Computed values

Within r²SCAN, Pt3Ga2Bi (Cmcm) is found to have a DOS at the Fermi level of 0.37 per eV per atom.
Within r²SCAN, YIrB (P-6m2) is found to have a DOS at the Fermi level of 0.76 per eV per atom.
Within r²SCAN, Li2Tl2IrO6 (C2/m) is found to have a DOS at the Fermi level of 0.24 per eV per atom.
Within r²SCAN+rVV10, K8SrPo6 (I-42m) is found to have a DOS at the Fermi level of 0.32 per eV per atom.
Y3Ge2Se (Immm) was studied in r²SCAN, where its DOS at the Fermi level equals 0.42 per eV per atom.
Ga9Ni2Ca (P6/mmm) was studied in r²SCAN, where its DOS at the Fermi level equals 0.36 per eV per atom.
Ta2NbRh9 (P4/mmm) was studied in r²SCAN, where its DOS at the Fermi level equals 0.48 per eV per atom.
Re7U4Si6 (Im-3m) was studied in r²SCAN, where its DOS at the Fermi level equals 0.51 per eV per atom.
Within r²SCAN, PtPd2Te2 (Ibam) is found to have a DOS at the Fermi level of 0.66 per eV per atom.
InTi2N (R-3m) was studied in r²SCAN, where its DOS at the Fermi level equals 0.59 per eV per atom.
Within r²SCAN, La2RhGa3 (Cm) is found to have a DOS at the Fermi level of 0.63 per eV per atom.
clathrate-II Na2RbGe17 was studied in r²SCAN, where its DOS at the Fermi level equals 0.33 per eV per atom.